## NeV2S4 [C2/m], double counting: fixed, kelvin: 600
PBEsol+DMFT at 600 K with a fixed double counting, paramagnetic results
paramagnet's gap by DMFT: 0.0 eV
mass enhancement by DMFT: 1.5
electronic heat capacity coefficient γ by DMFT, per formula unit: 23.5 mJ/(mol K²)
paramagnet's largest lasting local moment along one axis by DMFT: 0.5 μB
largest instantaneous local moment along one axis by DMFT: 1.85 μB

## Co4 K1 O8 [R3m], double counting: fixed, kelvin: 600
PBEsol+DMFT at 600 K with a fixed double counting, paramagnetic results
paramagnet's gap by DMFT: 0.0 eV
mass enhancement by DMFT: 1.8
electronic heat capacity coefficient γ by DMFT, per formula unit: 91.8 mJ/(mol K²)
paramagnet's largest lasting local moment along one axis by DMFT: 0.6 μB
largest instantaneous local moment along one axis by DMFT: 1.46 μB

## Co5 Pt1 [P-62m], double counting: fixed, kelvin: 600
PBEsol+DMFT at 600 K with a fixed double counting, paramagnetic results
paramagnet's gap by DMFT: 0.0 eV
mass enhancement by DMFT: 2.2
electronic heat capacity coefficient γ by DMFT, per formula unit: 96.9 mJ/(mol K²)
paramagnet's largest lasting local moment along one axis by DMFT: 0.9 μB
largest instantaneous local moment along one axis by DMFT: 1.67 μB

## Fe2OCl4·4H2O [P-42m], double counting: following, kelvin: 600
PBEsol+DMFT at 600 K, paramagnetic results
paramagnet's gap by DMFT: 4.0 eV
paramagnet's largest lasting local moment along one axis by DMFT: 4.7 μB
largest instantaneous local moment along one axis by DMFT: 4.72 μB

## Cr1 Fe1 Ge2 Y1 [I-4m2], double counting: fixed, kelvin: 600
PBEsol+DMFT at 600 K with a fixed double counting, paramagnetic results
paramagnet's gap by DMFT: 0.0 eV
lasting local moment by DMFT: 2.5 μB
instantaneous local moment by DMFT: 3.09 μB

## AgCo8S8 [Fm-3m], double counting: fixed, kelvin: 600
PBEsol+DMFT at 600 K with a fixed double counting, paramagnetic results
paramagnet's gap by DMFT: 0.0 eV
mass enhancement by DMFT: 1.5
electronic heat capacity coefficient γ by DMFT, per formula unit: 50.7 mJ/(mol K²)
paramagnet's largest lasting local moment along one axis by DMFT: 0.2 μB
largest instantaneous local moment along one axis by DMFT: 1.51 μB

## SrNi4Cu [P-6m2], double counting: fixed, kelvin: 600
PBEsol+DMFT at 600 K with a fixed double counting, paramagnetic results
paramagnet's gap by DMFT: 0.0 eV
mass enhancement by DMFT: 1.9
electronic heat capacity coefficient γ by DMFT, per formula unit: 50.4 mJ/(mol K²)
paramagnet's largest lasting local moment along one axis by DMFT: 0.3 μB
largest instantaneous local moment along one axis by DMFT: 0.99 μB

## B6 Mn1 Sr1 V1 [Imm2], double counting: fixed, kelvin: 600
PBEsol+DMFT at 600 K with a fixed double counting, paramagnetic results
paramagnet's gap by DMFT: 0.0 eV
mass enhancement by DMFT: 2.1
electronic heat capacity coefficient γ by DMFT, per formula unit: 25.3 mJ/(mol K²)
paramagnet's largest lasting local moment along one axis by DMFT: 1.0 μB
largest instantaneous local moment along one axis by DMFT: 2.15 μB

## MnCo [Pm-3m], double counting: fixed, kelvin: 600
PBEsol+DMFT at 600 K with a fixed double counting, paramagnetic results
paramagnet's gap by DMFT: 0.0 eV
paramagnet's largest lasting local moment along one axis by DMFT: 3.2 μB
largest instantaneous local moment along one axis by DMFT: 3.46 μB

## perovskite CaMoO3, double counting: following, kelvin: 600
PBEsol+DMFT at 600 K, paramagnetic results
paramagnet's gap by DMFT: 0.0 eV
mass enhancement by DMFT: 2.1
electronic heat capacity coefficient γ by DMFT, per formula unit: 15.5 mJ/(mol K²)
paramagnet's largest lasting local moment along one axis by DMFT: 1.0 μB
largest instantaneous local moment along one axis by DMFT: 1.91 μB

## Fe2 Ge1 Si1 Y1 [I4mm], double counting: fixed, kelvin: 600
PBEsol+DMFT at 600 K with a fixed double counting, paramagnetic results
paramagnet's gap by DMFT: 0.0 eV
mass enhancement by DMFT: 2.9
electronic heat capacity coefficient γ by DMFT, per formula unit: 48.8 mJ/(mol K²)
paramagnet's largest lasting local moment along one axis by DMFT: 1.4 μB
largest instantaneous local moment along one axis by DMFT: 2.15 μB

## Mg1 O4 Ti2 [Fd-3m], double counting: following, kelvin: 600
PBEsol+DMFT at 600 K, paramagnetic results
paramagnet's gap by DMFT: 0.0 eV
mass enhancement by DMFT: 2.0
electronic heat capacity coefficient γ by DMFT, per formula unit: 22.7 mJ/(mol K²)
paramagnet's largest lasting local moment along one axis by DMFT: 0.5 μB
largest instantaneous local moment along one axis by DMFT: 1.34 μB

## Cu1 In1 Ni2 S4 [I-42m], double counting: fixed, kelvin: 600
PBEsol+DMFT at 600 K with a fixed double counting, paramagnetic results
paramagnet's gap by DMFT: 0.0 eV
mass enhancement by DMFT: 1.6
electronic heat capacity coefficient γ by DMFT, per formula unit: 24.4 mJ/(mol K²)
paramagnet's largest lasting local moment along one axis by DMFT: 0.4 μB
largest instantaneous local moment along one axis by DMFT: 1.12 μB

## Co3 Th1 Zn2 [P6/mmm], double counting: fixed, kelvin: 600
PBEsol+DMFT at 600 K with a fixed double counting, paramagnetic results
paramagnet's gap by DMFT: 0.0 eV
mass enhancement by DMFT: 1.9
electronic heat capacity coefficient γ by DMFT, per formula unit: 32.9 mJ/(mol K²)
paramagnet's largest lasting local moment along one axis by DMFT: 0.5 μB
largest instantaneous local moment along one axis by DMFT: 1.51 μB

## Mn1 Si1 Y1 [P4/nmm]
PBEsol+DMFT at 600 K with a fixed double counting, paramagnetic results
paramagnet's gap by DMFT: 0.0 eV
largest instantaneous local moment along one axis by DMFT: 3.34 μB
paramagnet's largest lasting local moment along one axis by DMFT: 3.1 μB

## Cl6 Li1 Mo1 Rb2 [R3], double counting: following, kelvin: 1200
PBEsol+DMFT at 1200 K, paramagnetic results
paramagnet's gap by DMFT: 1.2 eV
paramagnet's largest lasting local moment along one axis by DMFT: 2.8 μB
largest instantaneous local moment along one axis by DMFT: 3.00 μB

## Al8 Fe4 Lu1 [I4/mmm]
PBEsol+DMFT at 600 K with a fixed double counting, paramagnetic results
paramagnet's gap by DMFT: 0.0 eV
mass enhancement by DMFT: 2.6
electronic heat capacity coefficient γ by DMFT, per formula unit: 135.9 mJ/(mol K²)
largest instantaneous local moment along one axis by DMFT: 1.92 μB
paramagnet's largest lasting local moment along one axis by DMFT: 1.0 μB

## FeS [R32], u: 6.8, double counting: following, kelvin: 600
PBEsol+DMFT at 600 K with U = 6.8 eV, paramagnetic results
paramagnet's gap by DMFT: 0.0 eV
paramagnet's largest lasting local moment along one axis by DMFT: 3.6 μB
largest instantaneous local moment along one axis by DMFT: 3.64 μB
observed: FeS (P-62c): band gap = 0.1 eV (p-type)

## VH2 [I4/mmm], double counting: fixed, kelvin: 600
PBEsol+DMFT at 600 K with a fixed double counting, paramagnetic results
paramagnet's gap by DMFT: 0.0 eV
mass enhancement by DMFT: 1.6
electronic heat capacity coefficient γ by DMFT, per formula unit: 6.2 mJ/(mol K²)
paramagnet's largest lasting local moment along one axis by DMFT: 0.5 μB
largest instantaneous local moment along one axis by DMFT: 1.98 μB

## Fe1 Li1 Pt2 [P4/mmm], double counting: fixed, kelvin: 600
PBEsol+DMFT at 600 K with a fixed double counting, paramagnetic results
paramagnet's gap by DMFT: 0.0 eV
paramagnet's largest lasting local moment along one axis by DMFT: 2.8 μB
largest instantaneous local moment along one axis by DMFT: 2.97 μB

## Co2 Fe2 In1 Sn1 Ti2 [R-3m], double counting: fixed, kelvin: 600
PBEsol+DMFT at 600 K with a fixed double counting, paramagnetic results
paramagnet's gap by DMFT: 0.0 eV
mass enhancement by DMFT: 1.9
electronic heat capacity coefficient γ by DMFT, per formula unit: 41.1 mJ/(mol K²)
paramagnet's largest lasting local moment along one axis by DMFT: 0.5 μB
largest instantaneous local moment along one axis by DMFT: 1.79 μB

## Cu3 K1 O6 Pt1 [R-3m], double counting: following, kelvin: 600
PBEsol+DMFT at 600 K, paramagnetic results
paramagnet's gap by DMFT: 0.0 eV
mass enhancement by DMFT: 2.8
electronic heat capacity coefficient γ by DMFT, per formula unit: 50.9 mJ/(mol K²)
paramagnet's largest lasting local moment along one axis by DMFT: 0.5 μB
largest instantaneous local moment along one axis by DMFT: 0.90 μB

## Fe1 Ge1 Mg1 [P4/nmm], double counting: fixed, kelvin: 600
PBEsol+DMFT at 600 K with a fixed double counting, paramagnetic results
paramagnet's gap by DMFT: 0.0 eV
mass enhancement by DMFT: 3.8
electronic heat capacity coefficient γ by DMFT, per formula unit: 33.3 mJ/(mol K²)
paramagnet's largest lasting local moment along one axis by DMFT: 1.6 μB
largest instantaneous local moment along one axis by DMFT: 2.22 μB

## Mn1 P1 Sc1 [P-62m], double counting: fixed, kelvin: 600
PBEsol+DMFT at 600 K with a fixed double counting, paramagnetic results
paramagnet's gap by DMFT: 0.0 eV
paramagnet's largest lasting local moment along one axis by DMFT: 2.2 μB
largest instantaneous local moment along one axis by DMFT: 2.80 μB